Relaxed structures from a DFT study of interstitial C near the interface of SiO2 on the polar faces of 4H-SiC (model 3)

They can include metastable forms and reference structures, such as a clean host or a free molecule. Learned potentials proposed many of the starting structures, and made any amorphous part.

A periodic cell (C183H16O124Si238, charge +2), relaxed in HSE06:
561
Lattice="10.6704 11.089 0 -11.524 11.089 0 -0.2774 0.1456 26.3739" pbc="T T T"
C 4.095 4.516 0.601
C 3.264 7.506 0.586
C 3.698 15.609 0.624
C 2.86 18.592 0.577
C 0.006 0.066 0.739
C 1.928 2.192 0.719
C -0.985 3.033 0.73
C 1.139 5.242 0.744
C -5.595 9.692 0.665
C 5.479 9.683 0.694
C -0.393 11.176 0.748
C -3.5 11.937 0.655
C 7.569 11.907 0.703
C -6.507 12.649 0.695
C 4.582 12.653 0.737
C -1.395 14.136 0.736
C -4.4 14.915 0.664
C 6.702 14.88 0.683
C -1.808 5.993 0.795
C -4.781 6.743 0.759
C 6.288 6.747 0.765
C 0.324 8.198 0.793
C -2.589 9.024 0.813
C 8.463 8.957 0.789
C -8.698 10.432 0.816
C 2.399 10.439 0.837
C 1.527 13.303 0.765
C 0.729 16.333 0.75
C -2.235 17.085 0.787
C -0.076 19.275 0.8
Si -7.831 13.856 1.23
Si -1.347 1.298 1.292
Si 0.712 3.518 1.333
Si -2.257 4.272 1.334
Si 2.846 5.758 1.272
Si -3.068 7.241 1.347
Si -6.077 7.977 1.293
Si 4.981 7.968 1.311
Si -6.916 10.917 1.276
Si 4.152 10.934 1.324
Si -1.759 12.385 1.277
Si -4.798 13.159 1.3
Si 6.279 13.164 1.348
Si 3.274 13.878 1.27
Si -2.682 15.346 1.333
Si -5.707 16.091 1.309
Si 5.42 16.106 1.316
Si 2.444 16.854 1.272
Si -0.116 6.481 1.374
Si 2.013 8.686 1.377
Si -0.874 9.477 1.412
Si -3.926 10.23 1.354
Si 7.117 10.237 1.371
Si 0.298 14.613 1.354
Si -0.524 17.556 1.378
Si -3.545 18.214 1.421
Si 1.629 19.764 1.378
Si -1.221 20.57 1.423
Si -9.903 11.655 1.609
Si 1.186 11.664 1.632
C 0.738 3.513 3.221
C -2.249 4.257 3.22
C 2.874 5.748 3.175
C -3.084 7.241 3.229
C -6.089 7.966 3.19
C 4.997 7.962 3.196
C -3.936 10.19 3.227
C 7.163 10.169 3.22
C -6.939 10.908 3.188
C 4.158 10.91 3.216
C -1.799 12.385 3.197
C 9.292 12.383 3.2
C -4.805 13.138 3.188
C 6.291 13.135 3.218
C -7.819 13.864 3.154
C 3.288 13.875 3.185
C 0.316 14.608 3.239
C -2.677 15.343 3.217
C -5.681 16.087 3.191
C 5.43 16.092 3.2
C 2.456 16.841 3.18
C -0.104 6.478 3.252
C 2.033 8.685 3.258
C -0.923 9.448 3.285
C -0.53 17.562 3.251
C -3.52 18.308 3.255
C 1.613 19.772 3.257
C -1.372 20.522 3.263
C -9.922 11.645 3.396
C 1.182 11.652 3.419
Si 2.448 4.016 3.826
Si -3.524 5.501 3.843
Si 4.569 6.231 3.835
Si -4.376 8.457 3.844
Si -5.229 11.408 3.839
Si -3.092 13.61 3.837
Si 8.006 13.623 3.848
Si -6.102 14.357 3.815
Si 5 14.373 3.838
Si 2.026 15.113 3.843
Si 4.156 17.329 3.834
Si 0.305 1.811 3.905
Si -0.538 4.755 3.862
Si 1.601 6.963 3.873
Si -1.376 7.718 3.881
Si 6.704 8.444 3.857
Si -7.352 9.189 3.862
Si 3.729 9.187 3.871
Si -2.223 10.672 3.872
Si 8.869 10.675 3.874
Si 5.864 11.409 3.855
Si -8.188 12.151 3.881
Si 2.906 12.163 3.904
Si -0.122 12.9 3.914
Si -0.963 15.837 3.87
Si -3.964 16.556 3.856
Si 1.185 18.048 3.875
Si -1.8 18.786 3.889
Si 0.343 20.989 3.939
Si 0.761 9.906 3.951
C 2.458 4.01 5.724
C -0.526 4.751 5.75
C -3.52 5.49 5.734
C 4.583 6.228 5.723
C -4.378 8.443 5.736
C 6.718 8.439 5.737
C -5.227 11.395 5.73
C 5.876 11.392 5.738
C -3.091 13.611 5.731
C 8.009 13.613 5.737
C -6.088 14.354 5.71
C 5.014 14.36 5.728
C 2.034 15.104 5.739
C -3.952 16.571 5.735
C 4.16 17.321 5.728
C 0.317 1.797 5.778
C 1.609 6.964 5.758
C -1.379 7.709 5.767
C -7.359 9.186 5.752
C 3.736 9.185 5.755
C 0.759 9.914 5.818
C -2.231 10.66 5.761
C 8.867 10.656 5.754
C -8.201 12.142 5.762
C 2.9 12.149 5.78
C -0.109 12.89 5.788
C -0.954 15.84 5.755
C 1.183 18.052 5.76
C -1.806 18.795 5.764
C 0.327 20.998 5.805
Si -4.804 13.119 6.346
Si -5.666 16.078 6.347
Si 0.755 3.524 6.382
Si -2.234 4.257 6.359
Si 2.882 5.73 6.371
Si -0.098 6.477 6.386
Si -3.09 7.215 6.368
Si -6.082 7.949 6.373
Si 5.009 7.946 6.37
Si 2.037 8.681 6.411
Si -0.956 9.427 6.414
Si -3.943 10.161 6.369
Si 7.156 10.158 6.372
Si -6.926 10.904 6.381
Si 4.169 10.905 6.386
Si -9.915 11.651 6.402
Si 1.182 11.653 6.412
Si -1.813 12.382 6.386
Si 9.286 12.384 6.383
Si 6.296 13.124 6.354
Si -7.787 13.87 6.364
Si 3.314 13.877 6.379
Si 0.331 14.613 6.392
Si -2.661 15.337 6.359
Si 5.44 16.088 6.355
Si 2.463 16.822 6.381
Si -0.519 17.562 6.391
Si -3.518 18.297 6.366
Si 1.615 19.768 6.409
Si -1.382 20.513 6.413
C -2.224 4.253 8.235
C -3.082 7.21 8.248
C 5.013 7.938 8.249
C 7.162 10.144 8.25
C -4.802 13.109 8.225
C 6.297 13.111 8.231
C -7.789 13.862 8.241
C -2.648 15.339 8.233
C -5.66 16.075 8.225
C 5.439 16.081 8.237
C -3.506 18.295 8.24
C 0.763 3.515 8.265
C 2.883 5.727 8.254
C -0.089 6.481 8.27
C -6.085 7.939 8.258
C -9.059 8.681 8.295
C 2.037 8.681 8.293
C -0.95 9.426 8.3
C -3.939 10.145 8.255
C -6.932 10.895 8.26
C 4.167 10.897 8.261
C -9.917 11.645 8.291
C 1.182 11.649 8.3
C -1.805 12.373 8.257
C 9.292 12.371 8.253
C 3.31 13.867 8.255
C 0.339 14.607 8.275
C 2.46 16.82 8.267
C -0.511 17.569 8.274
C -1.375 20.512 8.296
Si -3.938 3.757 8.836
Si -4.364 14.841 8.826
Si -0.104 0.061 8.929
Si 2.043 2.285 8.914
Si -0.948 3.006 8.871
Si 4.153 4.489 8.877
Si 1.179 5.242 8.901
Si -1.796 5.984 8.877
Si -4.785 6.718 8.869
Si 6.312 6.713 8.854
Si 3.308 7.441 8.911
Si 0.332 8.2 8.942
Si -2.65 8.92 8.921
Si -5.649 9.661 8.887
Si 5.449 9.662 8.876
Si -8.635 10.406 8.918
Si 2.462 10.406 8.917
Si -0.531 11.15 8.934
Si -3.512 11.873 8.861
Si 7.586 11.874 8.861
Si -6.518 12.627 8.869
Si 4.581 12.629 8.875
Si 1.619 13.375 8.924
Si -1.372 14.093 8.874
Si 3.73 15.583 8.892
Si 0.759 16.331 8.915
Si -2.219 17.069 8.873
Si 2.884 18.532 8.925
Si -0.092 19.288 8.945
Si -3.076 20.007 8.914
C -0.945 2.988 10.746
C -3.931 3.751 10.697
C -4.774 6.715 10.743
C -3.513 11.855 10.731
C 7.583 11.855 10.73
C -1.366 14.077 10.749
C -4.354 14.837 10.684
C -5.198 17.801 10.723
C 4.148 4.485 10.763
C 1.174 5.24 10.791
C -1.775 5.982 10.757
C 3.304 7.432 10.811
C -2.633 8.904 10.832
C -5.649 9.647 10.771
C 5.452 9.652 10.754
C -8.635 10.406 10.813
C 2.466 10.405 10.808
C -11.632 11.153 10.836
C -0.531 11.154 10.843
C -6.525 12.62 10.75
C 4.575 12.621 10.756
C -9.474 13.377 10.819
C 1.627 13.375 10.829
C 3.724 15.578 10.782
C 0.757 16.328 10.812
C -2.196 17.069 10.75
C 2.876 18.521 10.833
C -3.061 19.991 10.821
C 0.344 8.21 10.858
C -0.083 19.296 10.862
Si -2.211 4.245 11.303
Si -5.217 4.985 11.303
Si -4.796 13.105 11.275
Si 6.302 13.105 11.284
Si -2.635 15.332 11.295
Si -5.643 16.069 11.278
Si 0.742 3.516 11.4
Si 2.868 5.7 11.443
Si -3.067 7.157 11.431
Si -6.069 7.914 11.393
Si 5.031 7.92 11.357
Si -3.936 10.135 11.387
Si 7.162 10.135 11.377
Si -6.918 10.89 11.397
Si 4.182 10.887 11.391
Si 1.191 11.645 11.441
Si -9.912 11.65 11.437
Si -1.85 12.38 11.428
Si 9.246 12.379 11.426
Si 0.32 14.6 11.411
Si -3.492 18.242 11.414
Si -0.083 6.478 11.451
Si -9.041 8.697 11.496
Si 2.059 8.695 11.481
Si -0.937 9.437 11.515
Si -7.758 13.866 11.461
Si 3.343 13.866 11.469
Si 2.452 16.79 11.479
Si -0.507 17.563 11.46
Si -1.368 20.524 11.507
C -2.18 4.251 13.124
C -5.23 4.984 13.116
C -4.8 13.08 13.083
C 6.299 13.075 13.095
C -2.604 15.342 13.112
C -5.658 16.072 13.088
C 5.042 7.882 13.219
C 0.714 3.523 13.278
C -6.062 7.871 13.268
C -3.945 10.103 13.261
C 7.152 10.1 13.251
C -6.893 10.88 13.286
C 4.209 10.871 13.278
C -9.911 11.683 13.32
C 1.201 11.672 13.327
C 0.294 14.599 13.291
C -3.483 18.187 13.328
C 2.859 5.676 13.382
C -0.055 6.489 13.367
C -3.058 7.103 13.352
C -9.008 8.723 13.433
C 2.099 8.718 13.413
C -1.902 12.388 13.355
C 9.191 12.385 13.354
C -7.72 13.87 13.442
C 3.385 13.866 13.445
C 2.446 16.761 13.439
C -0.48 17.57 13.379
C -0.92 9.46 13.477
C -1.36 20.544 13.462
Si 0.244 1.803 13.837
Si 4.625 6.143 13.775
Si -4.346 8.342 13.835
Si 6.754 8.334 13.804
Si -5.182 11.42 13.781
Si 5.915 11.41 13.779
Si -0.172 12.875 13.841
Si -3.233 13.745 13.84
Si -3.979 16.353 13.846
Si -2.804 2.652 13.852
Si -0.576 4.766 13.877
Si -3.55 5.262 13.868
Si -8.155 12.111 13.921
Si 2.958 12.107 13.918
Si -5.866 14.392 13.868
Si 5.235 14.387 13.88
Si -1 15.839 13.879
Si 4.215 17.214 13.871
Si 2.397 3.92 14.013
Si 1.658 6.995 14.006
Si -1.372 7.683 14.003
Si 3.874 9.141 13.951
Si -7.23 9.154 13.97
Si 8.789 10.648 13.988
Si -2.304 10.653 13.993
Si 1.976 14.993 14.036
Si 1.229 18.083 14.035
Si -1.804 18.766 13.995
Si -10.288 9.997 14.06
Si 0.838 9.987 14.073
C -3.922 3.728 15.094
C -4.349 14.826 15.071
O 0.086 1.911 15.447
O 4.774 5.986 15.379
O 6.735 8.188 15.426
O -5.027 11.645 15.397
O 6.053 11.605 15.402
O -0.881 4.858 15.512
H -1.389 7.649 15.485
O -4.375 8.215 15.457
O -8.104 11.916 15.545
O 3.053 11.92 15.543
O -0.294 12.915 15.455
O -1.3 15.875 15.513
O 4.433 16.964 15.484
H -1.837 18.733 15.477
O 2.06 3.665 15.649
O 1.777 7.198 15.645
O -6.851 9.11 15.602
O 4.253 9.063 15.588
O -2.612 10.637 15.626
O 8.474 10.625 15.626
O 1.098 10.216 15.725
O -10.111 10.263 15.705
O 1.655 14.692 15.667
O 1.337 18.282 15.675
H -3.921 3.722 16.178
H -4.343 14.818 16.154
Si 1.023 2.689 16.501
Si 5.578 8.622 16.461
Si -5.526 8.696 16.485
Si 7.122 11.004 16.451
Si -3.952 11.057 16.454
Si 0.635 13.694 16.512
Si 2.051 11.232 16.604
Si -9.156 11.27 16.59
Si 4.658 5.939 16.96
Si -0.577 4.93 17.095
Si -0.982 15.91 17.093
Si 4.282 17.081 17.08
Si 1.863 6.791 17.203
Si 1.425 17.83 17.224
O 6.309 9.837 17.26
O -4.779 9.907 17.264
O 1.335 12.5 17.338
O -9.822 12.571 17.318
O -6.235 15.614 17.41
O 0.039 3.491 17.506
O 3.148 5.879 17.475
O 0.557 5.963 17.502
O 5.286 7.37 17.46
O -5.847 7.469 17.494
O 7.507 12.133 17.533
O -3.529 12.199 17.501
O -0.366 14.476 17.509
O 0.154 16.939 17.491
O 2.743 16.96 17.49
O -8.463 10.523 17.831
O 2.839 10.547 17.851
O 5.012 15.863 17.853
O -1.762 5.525 18.041
O -2.176 16.46 18.044
O 1.885 7.886 18.405
O 1.363 18.903 18.434
Si -3.93 12.736 18.945
O -4.633 14.186 18.862
Si -6.01 15.014 18.886
Si 7.202 12.652 18.995
O 6.578 14.134 19.007
Si 5.34 15.15 19.261
Si -1.445 6.375 19.415
O -0.542 7.742 19.389
Si -8.602 10.482 19.439
Si -1.937 17.28 19.441
Si 2.685 10.568 19.457
O -7.213 14.119 19.478
O -1.06 18.659 19.451
Si 0.968 8.245 19.701
O -4.949 11.714 19.689
O -5.875 16.37 19.743
Si 0.443 19.236 19.733
O 6.189 11.621 19.794
O -2.588 12.882 19.839
O -7.322 9.6 19.92
O -10.011 9.759 19.861
O 1.299 9.833 19.88
O 8.575 12.663 19.859
O 4.15 14.245 19.893
O -3.44 17.675 19.889
O -2.886 6.83 19.96
O 4.023 9.768 20.075
O -8.592 11.957 20.123
O 2.666 12.056 20.09
O -4.951 5.214 20.316
O -0.66 5.335 20.394
O -5.245 7.875 20.471
O -1.209 16.254 20.472
Si -4.882 17.343 20.508
O 5.88 7.705 20.562
Si -4.274 6.618 20.742
Si -7.765 13.216 20.714
Si 3.44 13.21 20.913
Si -6.35 8.926 21.019
Si 4.828 8.791 21.05
O 1.395 7.634 21.157
O 0.917 18.643 21.18
Si -5.27 11.681 21.283
Si 5.942 11.617 21.381
Si -2.536 12.86 21.446
Si 8.608 12.945 21.438
O -6.537 12.628 21.589
O -1.841 3.403 21.73
O -5.56 10.156 21.743
O -8.625 14.145 21.72
Si -0.765 4.612 21.824
O 4.569 12.336 21.772
O 5.985 9.881 21.915
O 2.483 14.054 21.907
O -4.623 16.51 21.89
O -7.286 8.086 22.024
O -1.439 11.81 21.993
O -3.978 12.343 22.005
O -2.166 14.319 22.01
Si -1.264 15.653 21.965
O 2.768 5.693 22.1
O 3.832 8.111 22.081
O 7.19 12.361 22.064
O 2.375 16.733 22.099
O -0.927 1.046 22.232
O -3.927 6.478 22.32
Si 2.454 7.262 22.312
Si 2.051 18.317 22.29
O 0.653 4.132 22.407
Si 2.259 4.237 22.604
O 0.207 15.33 22.553
O 8.59 9.882 22.729
Si 1.83 15.33 22.691
O -3.935 18.641 22.849
O -1.42 5.629 22.872
O -2.078 16.744 22.874
Si 7.237 9.082 23.028
Si -3.656 17.04 23.063
O -2.27 9.662 23.262
Si -2.847 6.081 23.437
Si -1.581 11.115 23.434
Si 9.42 11.112 23.421
O 2.03 7.609 23.867
O 1.636 18.65 23.861
O -0.112 11.132 24.106
O 2.667 4.19 24.191
O -11.352 10.929 24.159
O -2.463 7.339 24.344
O 2.263 15.302 24.264
Si -3.006 8.824 24.43
O -3.43 5.025 24.482
O -4.613 8.791 24.495
O 6.541 9.12 24.473
O -2.522 11.925 24.455
O -4.063 16.417 24.499
O 8.414 11.535 24.602
O -6.306 15.133 24.633
O 4.836 15.111 24.649
O -7.109 9.126 24.68
O 3.982 9.105 24.683
O -5.206 11.271 24.695
O 6.968 13.618 24.672
O -4.184 13.72 24.655
O 4.08 6.394 24.755
O 5.67 11.392 24.766
O 3.711 17.48 24.77
Si -7.874 7.727 25.038
O -2.387 19.549 24.993
Si 3.88 4.804 25.102
Si 3.177 7.725 25.063
Si 3.508 15.901 25.133
Si -5.716 9.786 25.179
Si 5.281 9.873 25.233
Si 7.065 12.137 25.247
Si -3.937 12.206 25.172
Si 6.349 15.004 25.205
Si -4.787 15.103 25.18
Si -10.733 11.468 25.555
Si 0.398 11.532 25.573
O 1.32 1.954 25.693
O 0.947 13.097 25.739
O -2.515 9.47 25.815
O -9.384 10.549 25.782
O 1.748 10.595 25.8
C -2.922 19.907 25.941
H -1.235 3.207 26.007
H 0.807 5.386 26.02
H -5.035 6.886 26.039
H 6.068 6.889 26.045
H -6.779 12.777 25.972
H 4.296 12.791 26.016
H -1.634 14.302 26.012
H 0.401 16.463 26.026
H -2.053 6.157 26.081
H 0.041 8.354 26.071
H -2.519 17.21 26.068
H -0.298 19.43 26.081
